Calculated properties

compound & space group & case & functional & remark & result & experimental value \\
\hline
Zr$_2$CB & Pmma, No. 51 & - & BEEF-vdW & - & theoretical bandgap energy 0.00 eV & - \\
Ta2C & R-3m & on the lattice of Hf2C & PBEsol & - & theoretical bandgap energy 0.00 eV & unstrained Ta2C (hexagonal): band gap = 0 eV (metallic, no gap) \\
InSc$_2$YN$_4$ & I4/mmm, No. 139 & -1% strain applied along the [110] axis & DD-RSH-CAM & - & theoretical bandgap energy 1.67 eV & - \\
ZnBeS$_2$ & R3m, No. 160 & biaxially strained by -1.6% in the (0001) plane & PBEsol & - & average volume per atom 16.3 Å^3/atom & - \\
NbScCa$_2$O$_6$ & Fm$\bar{3}$m, No. 225 & - & MACE-MPA-0 (machine-learned potential) & without LO-TO splitting & ω$_{max}$(Γ) 862 1/cm & - \\
CaCs$_2$I$_2$Cl$_2$ & I4/mmm, No. 139 & - & PBEsol & - & average volume per atom 44.9 Å^3/atom & - \\
ZnGeO$_3$ & Amm2, No. 38 & [010] axis strained by +2.4%, remaining dimensions unchanged & LDA & - & ε$_∞$ (isotropic average) 3.411; mean long-wavelength refractive index 1.847 & - \\
IrLiTe$_2$ & P$\bar{3}$m1, No. 164 & - & SevenNet-l3i5 (machine-learned potential) & - & enthalpy of formation -0.52 eV/atom & - \\
FeB & Cmcm, No. 63 & [100]–[001] shear strain: +4.5% & r²SCAN & without LO-TO splitting & ω$_{max}$(Γ) 826 1/cm & - \\
Ag$_4$NaI$_5$ & I4/mmm, No. 139 & - & PBEsol+D3(BJ) & - & average electron effective mass 0.41 m_e & - \\
LiYAuGa & F-43m & - & rSCAN & - & enthalpy of formation -0.62 eV/atom & - \\
SnZnBa & C2/m, No. 12 & - & PET-OMat-S (machine-learned potential) & - & arithmetic mean of the Voigt and Reuss shear moduli 21.52 GPa; E$_{Hill}$ 51.77 GPa; Voigt-Reuss-Hill Poisson ratio ν$_{VRH}$ 0.203; polycrystalline longitudinal elastic wave velocity v$_l$ 3.121 km/s; transverse wave speed c$_T$ in a polycrystalline solid 1.905 km/s; elastic Debye temperature θ$_D$ 201.6 K & - \\
LaNaTe$_2$ & R$\bar{3}$m, No. 166 & - & PBEsol+D3(BJ) & - & orientationally averaged effective hole mass (harmonic average) 0.800 m_e; arithmetic mean of the Voigt and Reuss shear moduli 19.40 GPa; E$_{Hill}$ 49.17 GPa; C$_{11}$ 69.41 GPa; C$_{12}$ 20.62 GPa & - \\
AgGaC4P2N2 & Cmm2 & - & DD-PBE0 & - & theoretical bandgap energy 5.91 eV & - \\
V5Ge & Cmmm & - & PBEsol & - & bulk modulus K 198 GPa & - \\
MoLa$_6$O$_{12}$ & R$\bar{3}$, No. 148 & biaxially strained by +0.75% in the (10$\bar{1}$0) plane & r²SCAN & - & lowest zone-centre optic mode frequency (negative when imaginary) 81.55 1/cm; ε$_∞$ (isotropic average) 4.564; mean long-wavelength refractive index 2.136 & - \\
LaTeF & P6$_3$/mmc, No. 194 & - & PBEsol+SOC & - & orientationally averaged effective hole mass (harmonic average) 0.320 m_e & - \\
TaTe4 & P4/mcc & - & LDA & without LO-TO splitting & ω$_{max}$(Γ) 185 1/cm & - \\
TiHf$_2$S$_6$ & P$\bar{3}$m1, No. 164 & biaxially strained by -2% in the (0001) plane & DD-RSH-CAM & - & theoretical minimum vertical band gap 1.616 eV & - \\
RuAgZnSn & F-43m & on the lattice of RuRhZnSn & HSE06 & - & electronic DOS in a window of about ±0.2 eV centered on the Fermi energy 0.417 states/eV per atom; mean magnitude of the group velocity on the Fermi surface 7.549 10⁵ m/s & - \\
GaTlSSe & C2/m, No. 12 & - & LDA & doubtful: it relaxed to a cell whose proportions differ from the given one's by over 8% & average volume per atom 22.8 Å^3/atom & - \\
In$_6$TeS$_{12}$ & R$\bar{3}$, No. 148 & - & r²SCAN & doubtful: it relaxed to a cell whose proportions differ from the given one's by over 8% & average volume per atom 24.8 Å^3/atom & - \\
SnPbAg$_2$Cl$_6$ & R3, No. 146 & - & PBE0 & - & C$_{33}$ 16.51 GPa; C$_{44}$ 3.47 GPa; Voigt-Reuss-Hill Poisson ratio ν$_{VRH}$ 0.406; polycrystalline longitudinal elastic wave velocity v$_l$ 2.121 km/s; transverse wave speed c$_T$ in a polycrystalline solid 0.843 km/s; elastic Debye temperature θ$_D$ 92.44 K & - \\
Al$_2$CuTi & P4/mmm, No. 123 & - & PBEsol & - & average volume per atom 14.3 Å^3/atom & - \\